Simulation summary

Q: What does r²SCAN+rVV10+SOC give for substrate-free 1L 2H-MoTe<sub>2</sub> containing an intralayer Te interstitial (remark: the same atoms are lower as another defect; such values missed their lab check)?
A: The (0/+) defect level above the top of the valence band is 0.19 eV.